Simulation summary

Within r2SCAN molecular dynamics, one impact of a neutral 25 eV Ar atom on single-silanol α-cristobalite SiO₂(101) (4.9 nm⁻²) dosed with 4.9 nm⁻² HCl (incident along the normal, on a line that passes 1.69 Å from H 0.7 Å above the top and 1.79 Å from O at the top, slab at 0 K) (remark: one trajectory, not a mean) is found to have a maximum depth d_max of Ar below the topmost host atom (negative above it) of 1.70 angstrom, a distance of closest approach between the projectile and any Cl atom of 2.33 angstrom, a distance of closest approach between the projectile and any H atom of 1.70 angstrom, a distance of closest approach between the projectile and any O atom of 1.96 angstrom, a distance of closest approach between the projectile and any Si atom of 1.64 angstrom and a highest recoil energy among the slab's silicon atoms of 2.10 eV.
One impact of a neutral 25 eV Ar atom on freestanding monolayer h-BN (incident along the normal, aimed at a point 0.1 Å from the middle of the widest gap between the top atoms, on a line that passes 1.35 Å from N at the top and 1.38 Å from B at the top, slab at 0 K) was studied in r2SCAN molecular dynamics (remark: one trajectory, not a mean), where its maximum depth d_max of Ar below the topmost host atom (negative above it) equals -0.71 angstrom, its distance of closest approach between the projectile and any B atom equals 1.83 angstrom, its distance of closest approach between the projectile and any N atom equals 1.94 angstrom, its highest recoil energy among the slab's boron atoms equals 1.80 eV and its highest recoil energy among the slab's nitrogen atoms equals 3.21 eV.